When YTi2Ge2 in I4/mmm, #139 is calculated with PET-OMat-S (machine-learned potential) (remark: without LO-TO splitting), the highest zone-center phonon frequency is 288 cm-1. We ran WC on Lu4SiGe3O14 in R-3m, #166 (remark: doubtful: it includes the strain energy of another functional's geometry) and found that its formation energy is -2.8 eV/atom. When Pd7Fe in Fm-3m, #225 is calculated with HSE06, the volume is 15 Å³/atom. When full-Heusler Co2FeAl (under biaxial strain of -3% in the (001) plane) is calculated with HISS, the volume is 11 Å³/atom. We ran LDA on B2CSe in I-42d, #122 (at 5 GPa) and found that its calculated smallest direct gap is 0.610 eV. When Ta3ZrVN5 in P3m1, #156 is calculated with PBEsol+DMFT, the calculated band gap is 0.0 eV. When NaLiAg2HfS4 in P-42m, #111 (under biaxial strain of +2% in the (001) plane, other dimensions fixed) is calculated with GW (G0W0 from r2SCAN), the calculated band gap is 3.0 eV. When AgTeO in P1 (-3% biaxial strain in the (001) plane, other dimensions held) is calculated with r2SCAN, the lowest optical phonon at the zone centre (negative if imaginary) is 39.45 cm⁻¹, the mean electronic relative permittivity is 9.197 and the long-wavelength refractive index (mean over directions) is 3.033.